Ni₂Ge (P6₃/mmc), biaxially strained by -0.5% in the (112̄0) plane by DFT-PBEsol → density of electronic states g(E) within roughly 0.2 eV on either side of the Fermi level 0.601 states/eV per atom, E(ε) − E(0) 0.442 meV per atom, mean in-plane stress (negative in compression) -1.331 GPa
Mg₃La₂Cu (Pmm2) by HSE03 → density of electronic states g(E) within roughly 0.4 eV on either side of the Fermi level 0.740 states/eV per atom